DD-PBE0 on HSE06 geometries gives a complex of N-site S and Al-site Hf in wurtzite aluminum nitride (charge +1, spin 1/2, about Cs symmetry, nucleus: S with 3 Al at 2.21 Å and 1 Hf at 2.41 Å, part of the defect, 2.41 Å from the atom with the most spin) (remark: the isotropic part lacks core polarization) an isotropic ³³S hyperfine constant of -12.4 MHz and a uniaxial hyperfine constant (A∥ − a)/2 of sulfur-33 of -0.84 MHz.
DD-PBE0 on HSE06 geometries gives a complex of Si-site Zr and O-site S in α-quartz silica in P3$_{2}$21, no. 154 (charge +1, spin 1/2, about C1 symmetry, nucleus: S with 1 Si at 2.13 Å and 1 Zr at 2.75 Å, part of the defect and with the most spin) (remark: the isotropic part lacks core polarization) an isotropic ³³S hyperfine constant of 26.3 MHz and a uniaxial hyperfine constant (A∥ − a)/2 of sulfur-33 of 85.1 MHz.